DFT results

* AlPt in P2₁3, O at a vacancy of Pt near Pt on Al's site: r²SCAN (remark: not checked against measurements) formation energy relative to that of off-center O on Al's site -1.19 eV